Simulation summary

Ta6TeS3 [Amm2] / r²SCAN+D3(BJ) / E_form: -0.65 eV atom⁻¹
Na2PtS2 [Immm] / r2SCAN / E_form: -1.03 eV atom⁻¹
Pt7Ag6 [R-3m] / LDA (remark: doubtful: it includes the strain energy of another functional's geometry) / E_form: 0.09 eV atom⁻¹
MnGa [R-3m] / HSE06 (remark: doubtful: it includes the strain energy of another functional's geometry) / E_form: 0.03 eV atom⁻¹
HfTiPd4 [Cmmm] / LDA / E_form: -0.72 eV atom⁻¹
GdNiGa [P-62m] / SevenNet-0 (machine-learned potential) / E_form: -0.64 eV atom⁻¹
CaHf4Zn5 [P4/mmm] / HSE06 (remark: doubtful: it includes the strain energy of another functional's geometry) / E_form: -0.16 eV atom⁻¹
CaPtZn2 [R3m] / PET-OMat-S (machine-learned potential) / E_form: -0.57 eV atom⁻¹